Calculated properties

fluorine-passivated β-Ga2O3(010) with 11.6 fluorine atoms per nm², ligand transfer F* + SnCl4 → Cl* + SnFCl3, which hands Cl to a top Ga atom (originally bonded to 3 F and 2 O), surface area of 1.37 nm² per cell by rev-vdW-DF2//r²SCAN+rVV10 (remark: not checked against measurements; the surface is metastable, as it has a lower form) -> lowest bound-state energy found, referenced to the separated reactants -1.43 eV, reaction energy from the deepest bound state found to the separated products 1.38 eV
InF3 (01-12), ligand transfer F* + SnCl4 → Cl* + SnFCl3, which hands Cl to a top In atom (originally bonded to 6 F), surface area of 1.17 nm² per cell by RPBE//r²SCAN+rVV10 (remark: not checked against measurements) -> lowest bound-state energy found, referenced to the separated reactants 0.12 eV, reaction energy from the deepest bound state found to the separated products -0.03 eV
α-AlF3(11-20), ligand transfer F* + AlCl(CH3)2 → Cl* + AlF(CH3)2, which hands Cl to a top Al atom (originally bonded to 5 F), surface area of 1.39 nm² per cell by rev-vdW-DF2//r²SCAN+rVV10 (remark: not checked against measurements) -> lowest bound-state energy found, referenced to the separated reactants -2.06 eV, reaction energy from the deepest bound state found to the separated products 2.10 eV
non-crystalline GaF3, ligand transfer F* + SiCl2(CH3)2 → Cl* + SiFCl(CH3)2, which hands Cl to a top Ga atom (originally bonded to 5 F), surface area of 1.39 nm² per cell by ωB97M-V//r²SCAN+rVV10 (remark: not checked against measurements; one site of one small amorphous model) -> lowest bound-state energy found, referenced to the separated reactants -1.46 eV, reaction energy from the deepest bound state found to the separated products 0.61 eV
HfF4 (100), ligand transfer F* + Sn(CH3)4 → CH3* + SnF(CH3)3, which hands CH3 to a top Hf atom (originally bonded to 6 F), surface area of 1.52 nm² per cell by r²SCAN+rVV10 (remark: not checked against measurements) -> lowest bound-state energy found, referenced to the separated reactants -0.82 eV, reaction energy from the deepest bound state found to the separated products 1.98 eV
F-terminated wurtzite ZnO(10-10) with 11.9 F/nm², ligand transfer F* + Ga(CH3)3 → CH3* + GaF(CH3)2, which hands CH3 to a top Zn atom (originally bonded to 4 F and 1 O), surface area of 1.34 nm² per cell by HSE06-D3(BJ)//r²SCAN+rVV10 (remark: not checked against measurements; the surface is metastable, as it has a lower form) -> lowest bound-state energy found, referenced to the separated reactants -1.36 eV, reaction energy from the deepest bound state found to the separated products 1.62 eV
MgF2(110), ligand transfer F* + SiCl2(CH3)2 → Cl* + SiFCl(CH3)2, which hands Cl to a top Mg atom (originally bonded to 5 F), 1.58 nm² cell by RPBE//r²SCAN+rVV10 (remark: not checked against measurements) -> lowest bound-state energy found, referenced to the separated reactants -0.24 eV
ScF3(100) (5-fold-coordinated site), ligand transfer F* + SiHCl(CH3)2 → Cl* + SiHF(CH3)2, which hands Cl to a top Sc atom (originally bonded to 5 F), surface area of 1.62 nm² per cell by ωB97M-V//r²SCAN+rVV10 (remark: not checked against measurements) -> lowest bound-state energy found, referenced to the separated reactants -1.67 eV, reaction energy from the deepest bound state found to the separated products 1.28 eV
β-PbF2 (111) surface, ligand transfer F* + AlCl(CH3)2 → Cl* + AlF(CH3)2, which hands Cl to a top Pb atom (originally bonded to 7 F), surface area of 1.35 nm² per cell by rev-vdW-DF2//r²SCAN+rVV10 (remark: not checked against measurements) -> lowest bound-state energy found, referenced to the separated reactants -2.20 eV
LaF3(0001), ligand transfer F* + NbCl5 → Cl* + NbFCl4, which hands Cl to a top La atom (originally bonded to 9 F), 1.33 nm² cell by HSE06-D3(BJ)//r²SCAN+rVV10 (remark: not checked against measurements) -> lowest bound-state energy found, referenced to the separated reactants -2.41 eV, reaction energy from the deepest bound state found to the separated products 1.97 eV
F-covered amorphous HfO2 (6.7 F atoms/nm²), ligand transfer F* + GaCl3 → Cl* + GaFCl2, which hands Cl to a top Hf atom (originally bonded to 5 F and 1 O), surface area of 1.19 nm² per cell by RPBE//r²SCAN+rVV10 (remark: not checked against measurements; one patch of a glass that a learned potential made; the surface is metastable, as it has a lower form) -> lowest bound-state energy found, referenced to the separated reactants -0.14 eV, reaction energy from the deepest bound state found to the separated products 0.77 eV
GaN(0001) with 0.75 ML F (relative to top-layer Ga), ligand transfer F* + Si(CH3)4 → CH3* + SiF(CH3)3, which hands CH3 to a top Ga atom (originally bonded to 3 N and 3 F), surface area of 1.40 nm² per cell by RPBE//r²SCAN+rVV10 (remark: not checked against measurements; the polar slab has an unscreened field) -> lowest bound-state energy found, referenced to the separated reactants -0.99 eV